Simulation summary

r2SCAN+rVV10 run on 6-atom Sn cluster on H-covered Si(100)-(2×1), each dimer atom bearing one H, lowest-energy structure found, unreacted with the surface (remark: this method missed its lab check; includes a change of depth between the clusters; rests on an intact structure that is metastable against reacting with the surface) finished: energy to split into supported clusters of 4 and 2 atoms = 3.06 eV
rev-vdW-DF2 run on In_6 adsorbed on TMS-functionalized α-cristobalite SiO₂(101) (2.4 O-TMS and 2.4 OH groups per nm²), lowest-energy structure found, unreacted with the surface (remark: the same calculation in r2SCAN+rVV10 missed its lab check; may include a change of the surface itself; includes a change of depth between the clusters) finished: energy to split into supported clusters of 4 and 2 atoms = 2.42 eV
rev-vdW-DF2 run on Mn_6 cluster on 1L-MoSe₂, lowest-energy structure found, unreacted with the surface (remark: the same calculation in r2SCAN+rVV10 missed its lab check; rests on an intact structure that is metastable against reacting with the surface; its magnetic state differs between methods) finished: energy to split into supported clusters of 4 and 2 atoms = 2.46 eV, energy to split into supported clusters of 3 and 3 atoms = 2.31 eV